Computed values

compound & space group & theory & electronic density of states at the Fermi level N(E_F) [per eV per atom] \\
\hline
MgIn4Bi & Cmcm, no. 63 & r²SCAN & 0.48 \\